{"formula": "α-quartz SiO2", "case": "complex formed by phosphorus substituting for silicon and an oxygen interstitial, defect charge +1, C1 point symmetry", "xc": "RPBE at r2SCAN's lattice", "mean P–O distance (defect P to 4 O neighbours) [angstrom]": 1.555, "length of the defect's O-O bond [angstrom]": 1.484}